{"formula": "tetragonal BaAg2P2", "sg": "I4/mmm", "xc": "SOGGA", "heat of formation [eV/atom]": -0.49}